We ran PBEsol+D3(BJ) on NaLiHgSiSe4 in I-4 and found that its energy of mixing from Li2HgSiSe4 and Na2HgSiSe4 in the I-42m structure is 11.69 meV/atom.